Computed values

amorphous SiO$_{2}$ with 4.1×10¹⁴ OH/cm², reaction O-[C4H12NSi]* + Ru(EtCp)(NC4H4) → O-Ru(NC4H4)* + [C4H12NSi]EtCp (Ru(EtCp)(NC4H4) = (ethylcyclopentadienyl)(pyrrolyl)ruthenium) at a full inhibitor layer of bis(dimethylamino)dimethylsilane (bound by SiMe2(NMe2)2 + H* → SiC4H12N* + C2H7N; 2.1 per nm²), 1.45 nm² surface unit cell, gas-phase pressure of 10 Pa by transition-state theory on HSE06-D3(BJ)//r²SCAN+rVV10 (remark: not checked against measurements; a higher saddle may lie on the way; from a constrained structure, not a true saddle; one patch of a glass that a learned potential made; the slab has a lower form; with estimated vibrations) => log10 of the first-order rate constant for reaction of the adsorbed species, in s⁻¹, at 250 °C -25.7